compound, symmetry, system, theory, remark, result
NbRuSb (niobium ruthenium antimonide), F4̄3m, lattice parameters set to NbFeSb values, PET-OMAD-S (machine-learned potential), -, softest optical mode frequency at q = 0 (negative if unstable) 234.6 cm⁻¹
KNa3Mg4Sb4, I4mm, -, PBEsol, doubtful, directional harmonic mean hole mass ⟨1/mh*⟩⁻¹ 0.266 m0